Computed values

Q: What does PBEsol give for MgLa2SnO6 [R-3, no. 148]?
A: The lowest optical phonon at the zone centre (negative if imaginary) is -51.26 cm⁻¹, the mean electronic relative permittivity is 4.637, the long-wavelength refractive index (mean over directions) is 2.153 and the birefringence (extraordinary less ordinary index) is -0.081.